Computed values

| compound | space group | system | functional | remark | result |
|---|---|---|---|---|---|
| the reaction Ru(Me-amd)(CO)* → Ru(CO)* + Me-amd* on Ru/Si-terminated CsCl-type RuSi(110) | - | Me-amd: N,N'-dimethylacetamidinate | rev-vdW-DF2 | this method puts whole depositions too far uphill | reaction energy for separately adsorbed reactants and products 0.68 eV |
| W(110) (bare) against a-Si3N4 terminated by NH2 at 4.3 per nm² and NH at 4.3 per nm² | - | initial uptake of Mo(CO)6 after the inhibitor benzenethiol (100 Pa; a layer with a one-molecule gap in each cell wherever it stays), precursor partial pressure 10 Pa | transition-state theory on r²SCAN+rVV10 (no better than guessing on published processes) | this method missed its lab check on sticking probabilities; first steps on ideal surfaces, not a film's selectivity; one patch of a glass that a learned potential made; the slab has a lower form; this approach missed its lab check on selectivity; uptake on W(110) may be too high | log10 of the ratio of the uptake rate on W(110) to that on Si3N4 at 150 °C 11.8; log10 of the ratio of the uptake rate on W(110) to that on Si3N4 at 250 °C 10.3; log10 of the ratio of the uptake rate on W(110) to that on Si3N4 at 350 °C 9.3 |
| cyclo[CCH2CH2CHCHCH2CH2CH] adsorbed on Ir(111) precovered with 3.9 C per nm² | - | cell cross-section 1.03 nm^2 | r²SCAN+rVV10//rev-vdW-DF2 | the same calculation in rev-vdW-DF2 missed its lab check on clean surfaces; the layer rearranges into a higher form than its reference, and a lower one may exist; the search may have missed a lower arrangement of the layer | formation energy (reference species: CH4(g), H2(g)) 7.62 eV; adsorption energy difference from the bare surface (positive if weaker) 0.79 eV |
| InGaZnO4 | P2/m | Mg on Zn's site next to Sn on In's site, Ga and Zn ordered in rows, charge +1, on the In site with 6 O at 2.17 to 2.23 Å, atom: Mg with 5 O at 1.96 to 2.19 Å, part of the defect | r²SCAN | - | ground-state Bader charge of Mg 1.67 e |
| bare Ru(0001) | - | reaction Ta(NMe2)5 → Ta(NMe2)4* + NMe2* (Ta(NMe2)5 = pentakis(dimethylamido)tantalum) at a full inhibitor layer of aniline (bound by aniline → C6H6N* + ½ H2; 1.9 per nm²), 1.57 nm² cell, gas at 10 Pa | transition-state theory on rev-vdW-DF2//r²SCAN+rVV10 | not checked against measurements; with estimated vibrations | log10 of the surface reaction rate constant relative to the adsorbed state, k in s⁻¹, T = 250 °C -8.7 |
| N on O's site in a stack of monoclinic HfO2(001) between TaN(001) electrodes | - | 8.9 Å from the electrode's outer plane at interface 1, in the monoclinic HfO2, at a site bonded to 3 Hf, 7.5×10¹³ per cm² | r²SCAN | one site in one model | charge state of the defect when the electrode sets the Fermi level -1 e; number of electrons donated to the metal gate by the defect, Bader partitioning -0.33; Q_Bader(N) -1.68 e; shortest bond length of the N atom, to Hf 1.99 Å |
| gas-phase dissociative electron attachment e⁻ + GeCl3(OtBu) → GeCl3 + OtBu⁻ | - | - | B2GP-PLYP-D3(BJ)//ωB97X-D3(BJ) | not checked against measurements | thermochemical threshold at 0 K 1.99 eV |
| α-Al2O3 | R-3c | Ru on Al's site, charge -1, no free-carrier scattering, 1e20 defects/cm³, averaged over directions | PBEsol (partly with r²SCAN force constants) + T-matrix and Boltzmann transport | the same calculation in r2SCAN missed its lab check on dopants that give free carriers; the defect's scattering is probably a little low | suppression of the phonon thermal conductivity at room temperature 25 %; extra thermal resistivity at room temperature 9.1 m K/kW |
| Al3 Sc1 | Pm-3m | diffusion of interstitial I, at rest I takes a site of Al and pushes that atom out, under 1 bar of I2, as if the solution stayed dilute and no compound formed | r²SCAN+rVV10 + harmonic transition-state theory on rescaled r²SCAN geometries and vibrations | not checked against measurements; the small cell strains the interstitial, raising its energy; the small cell strains the saddle, raising its energy | log10 P (permeability in atoms/m/s, T = 100 °C) -73.5; log10 P (permeability in atoms/m/s, T = 400 °C) -32.9; log10 P (permeability in atoms/m/s, T = 800 °C) -14.1 |
| monoclinic HfO2 | P21/c | Ta on Hf's site, charge +1, no free-carrier scattering, 1e20 defects/cm³ | HSE06 (partly with r²SCAN force constants) + T-matrix and Boltzmann transport | the same calculation in r2SCAN missed its lab check on dopants that give free carriers; the change in the bonds probably reaches beyond the atoms calculated; the host's anharmonic force constants fit less well than usual | average phonon-defect scattering rate at 1.5 THz due to the mass difference only 0.00025 ns⁻¹; average phonon-defect scattering rate at 2 THz due to the mass difference only 0.00097 ns⁻¹; average phonon-defect scattering rate at 3 THz due to the mass difference only 0.0091 ns⁻¹; average phonon-defect scattering rate at 4 THz due to the mass difference only 0.028 ns⁻¹; average phonon-defect scattering rate at 6 THz due to the mass difference only 0.034 ns⁻¹; average phonon-defect scattering rate at 8 THz due to the mass difference only 0.014 ns⁻¹ |
| gas-phase dissociative ionization e⁻ + Me-amd → CH3NCCH3 + NMe⁺ (rearranged) + 2 e⁻ | - | parent molecule: the neutral radical of the N,N'-dimethylacetamidinato ligand | PBE0-D3(BJ)//ωB97X-D3(BJ) | not checked against measurements | thermochemical threshold at 0 K 11.09 eV |
| CH2NC on the mixed aluminum/iridium-terminated IrAl (110) surface | - | - | optB88-vdW//rev-vdW-DF2 | the same calculation in rev-vdW-DF2 missed its lab check | energy of formation from CH4(g), NH3(g) and H2(g) 3.05 eV |
| adsorbed CO on W(110) | - | - | rev-vdW-DF2 | this method missed its lab check on binding energies | harmonic-oscillator adsorption free energy at 10 Pa, 200 °C -0.87 eV; harmonic-oscillator adsorption free energy at 10 Pa, 300 °C -0.63 eV; harmonic-oscillator adsorption free energy at 10 Pa, 400 °C -0.39 eV |
| HBr/Si(100) at a coverage of 1.7 HBr per nm², starting from the clean p(2×2) buckled-dimer surface | - | 1.18 nm^2 surface supercell | r²SCAN+rVV10 | - | mean Bader charge of added Br bonded to 1 Si -0.70 e; mean Br-Si bond length for added bromine bonded to 1 Si 2.245 Å |
| alpha-quartz SiO2 | - | Ge–F complex (Ge_Si–F_i), charge 0, spin 1/2, about C1 symmetry, nucleus: Si with 4 O at 1.60 to 1.67 Å, 1.67 Å from the atom with the most spin | PBEsol on HSE06 geometries | HSE06, which gave the structure, may spread the hole too far; the isotropic part lacks core polarization | ²⁹Si a_iso 21.1 MHz; A_dip(²⁹Si) (A∥ = A_iso + 2A_dip) -0.64 MHz |
| Li1 Rh2 Si2 | P4/mbm | crystal structure from r2SCAN | LAK + Boltzmann transport with a constant mean free path | the same calculation in r2SCAN missed its lab check; the mean Hall coefficient's sign depends on the scattering that is assumed | low-field ordinary Hall constant at 295 K for a field applied along the a direction (positive if hole-like) 1.89 ×10⁻¹⁰ m³/C; R_H (ordinary, B → 0, B ∥ c, T = 295 K, negative if electron-like) -3.21 ×10⁻¹⁰ m³/C; directionally averaged low-field Hall coefficient R_0 at T = 295 K 0.190 ×10⁻¹⁰ m³/C |